Calculated properties

Calculations on a ferroelectric Pca2_1 HfO2(001) film sandwiched between Mo(110) electrodes under short-circuit conditions (8 cation planes thick, bcc Mo strained to fit the film, abrupt single-domain model, polarization counted from cubic fluorite, with 1 O added for each outermost cation at its top interface, polarized toward the top interface) with r2SCAN+rVV10 (remark: not checked against measurements; an energy is sensitive to the k-mesh; includes any change in the interface's reconstruction) yield an energy of the oxidized interface relative to the stoichiometric one (uncorrected, referenced to O2 at 0 K) of -4.34 eV per O added.
Calculations on a short-circuited TaN(111)/Hf0.5Zr0.5O2(001)/TaN(111) capacitor with a polar Pca2_1 film and Ta-terminated electrodes (monodomain ordered-alloy film 8 cation layers thick, rock-salt TaN strained into registry with it, atomically sharp interfaces, cubic fluorite taken as zero polarization, O added to the top interface at 1/2 per outermost cation, P_down state (away from the top electrode)) with PBEsol on r2SCAN+rVV10 geometries (remark: not checked against measurements; an electrode reconstructed; an electrode reconstructed in the reference capacitor; includes any change in the interface's reconstruction) yield an energy of the oxidized interface relative to the stoichiometric one (uncorrected, referenced to O2 at 0 K) of -5.08 eV per O added.
Calculations on a short-circuited IrO2(100)/Hf0.5Zr0.5O2(001)/IrO2(100) capacitor with a polar Pca2_1 film and O-terminated electrodes (8 cation planes thick, ordered alloy, rutile IrO2 strained to fit the film, abrupt single-domain model, polarization counted from cubic fluorite, with 1/2 O added for each outermost cation at its top interface, polarized toward the top interface) with PBEsol with a finer k-mesh on r2SCAN+rVV10 geometries (remark: not checked against measurements; an electrode reconstructed; the reference film became distorted at an interface; includes any change in the interface's reconstruction) yield an energy of the oxidized interface relative to the stoichiometric one (uncorrected, referenced to O2 at 0 K) of -0.96 eV per O added.